First-principles data

Pt6Rh2Ru (C2/m), (010) face, 5.8 Å thick layer / r²SCAN+SOC / near-Fermi-level density of states (DOS, window half-width ≈ 0.2 eV) 1.559 states/eV per atom
InRh2U2 (P4/mbm), (100) face, 11.3 Å thick layer / BEEF-vdW / near-Fermi-level density of states (DOS, window half-width ≈ 0.2 eV) 1.974 states/eV per atom / electron spin polarization in an energy window around EF 63.80 % / maximum local spin moment 2.519 μ_B
AgSrBa2 (Pnma), (100) face, 8.5 Å thick layer / vdW-DF-cx / near-Fermi-level density of states (DOS, window half-width ≈ 0.2 eV) 0.902 states/eV per atom
Ti2Ru (Cmcm), (010) surface, 13.2 Å film / HSE06 / near-Fermi-level density of states (DOS, window half-width ≈ 0.2 eV) 0.789 states/eV per atom